Calculated properties

| Crystal | System | Method | Remark | Result |
|---|---|---|---|---|
| a-SiO₂ surface at a coverage of 4.1 OH/nm² | band of the symmetric C-H stretch of CH2 bonded to C and O (mixed with the symmetric C-H stretch of CH3 bonded to C; one mode per cell) at the reacting site after the step O-H* + SiMe3(OEt) → O-SiMe2(OEt)* + CH4, cell area 1.5 nm² | DFT (PBEsol) | not checked against measurements; one small patch, and a learned potential made the glass; the product may have lower forms; rough, from few k-points | infrared intensity (per cell, summed over both in-plane directions) 12 km/mol |
| H-passivated Si(100)-2×1 surface made up of H–Si–Si–H dimers | band of the wag of BH2 bonded to B (mixed with the wag of H bonded to two B; torsion of BH2 bonded to B; one mode per cell) at the reacting site after the step Si-H* + B2H6 → Si-B2H5* + H2, cell area 1.2 nm² | DFT (PBEsol) | not checked against measurements; the product may have lower forms | infrared intensity (per cell, field normal to the surface) 0.7 km/mol |